DFT results

HSE06 ΔSCF on r2SCAN geometries predicts that As on Ga's site next to N on As's site in zinc-blende GaAs in F-43m (charge 0, atom: N with 3 Ga at 1.92 to 1.93 Å, part of the defect) (remark: such values missed their lab check; one k-point can split like atoms by about 0.3 eV) has a N 1s XPS chemical shift vs. N on the As site (q = 0) of -1.44 eV.
r2SCAN ΔSCF on r2SCAN+rVV10 geometries predicts that an N atom (in C8H24N4Ta; bonded to 2 C and Ta, and to Ru of the surface; N-C 1.46 Å, N-Ta 2.32 Å, N-surface Ru 2.15 Å) of reacted Ta(NMe2)5 (split into C8H24N4Ta (on Ru) and C2H6N (on Ru)) on clean Ru(0001) surface (surface coverage 0.99 nm⁻²) (remark: not checked against measurements; other products may be lower) has a N 1s binding energy plus the adsorbate-free surface's work function, minus the mean 1s binding energy of the inequivalent N atoms bonded to 2 C and Ta in gas-phase Ta(NMe2)5 of 0.71 eV, an initial-state part of the N 1s shift (relative to N bonded to 2 C and Ta in gaseous Ta(NMe2)5, the mean over its unlike such atoms, after adding the adsorbate-free surface's work function) of 2.91 eV and a final-state (screening) part of the N 1s shift (relative to N bonded to 2 C and Ta in gaseous Ta(NMe2)5, the mean over its unlike such atoms, after adding the adsorbate-free surface's work function) of -2.20 eV.
HSE06 ΔSCF predicts that an N atom (bonded to 3 Si at 1.75 to 1.79 Å; 4.7 Å into the amorphous Si3N4 from the interface) in a stack of Si3N4/GaN(1-100) interface (remark: atoms' shifts narrowly missed their lab check; one small model of the interface; includes this model's interface dipole) has a N 1s core-level shift with respect to the mean binding energy in the GaN interior of -0.15 eV.
r2SCAN ΔSCF predicts that a Si atom occupying a B lattice site in BN (boron nitride) in No. 216 (charge -1, atom: N with 3 B at 1.51 to 1.57 Å and 1 Si at 1.69 Å, 1.7 Å from the defect) (remark: such values missed their lab check) has a ΔBE(N 1s) vs. defect-free bulk of -0.76 eV, an initial-state contribution to the N 1s core-level shift relative to the perfect crystal of -0.72 eV and a core-hole screening component of the nitrogen 1s XPS chemical shift vs. the defect-free crystal of -0.04 eV.